formula & symmetry & system & method & result \\
\hline
Rb2InBiI6 & R3 & at 3 GPa & DFT-HSE06 & calculated minimum direct energy gap 1.291 eV \\
In4Al2AsSb5 & P3m1, trigonal & -1% (0001) biaxial strain & HISS & calculated minimum direct energy gap 0.601 eV; energy relative to the unstrained structure 2.361 meV per atom; avg. in-plane stress (+ = tension) -1.220 GPa \\
Ag2HgSnSe4 & I-42m & - & DFT-HSE06 & effective mass of electrons 0.06 m_e \\
K3Rh3Te5Se & Cm, monoclinic & - & DFT-HSE06 & highest Gamma-point phonon wavenumber of the calculated cell 216.6 cm⁻¹; alloy formation enthalpy from the R-3m parent compounds KRhSe2 and KRhTe2 11.32 meV per atom \\
CaLi2Zn2 & I4/mmm & - & PET-OMat-S (machine-learned potential) & formation enthalpy -0.10 eV per atom \\
MgHg4STe4 & Imm2, orthorhombic & -3% axial strain in the [001] direction & N12 & lowest ω_opt(Γ) (< 0 if imaginary) 12.11 cm⁻¹ \\
Sr4PtPd & C2/m & - & HISS & volume 40.5 A^3/atom \\
HfCuGa5 intermetallic & P4/mmm, tetragonal & - & DFT-r2SCAN & density of states within about 0.2 eV of the Fermi energy 0.300 states/eV per atom \\
titanium vanadium carbide Ti2V3C4 & C2/m, monoclinic & - & DFT-PBEsol & K0 241 GPa \\
dihafnium silicide (Hf2Si) & I4/mcm, tetragonal & -1% axial strain in the [110] direction & PET-MAD-S 1.6 (machine-learned potential) & lowest ω_opt(Γ) (< 0 if imaginary) 101.9 cm⁻¹ \\
TaV3Mo4 intermetallic & Pmmm, orthorhombic & - & DFT-PBEsol & volume 14.6 A^3/atom \\
zinc indium gallium sulfide ZnInGaS4 & I-4, tetragonal & - & DD-r2SCANH & calculated bandgap energy 3.52 eV \\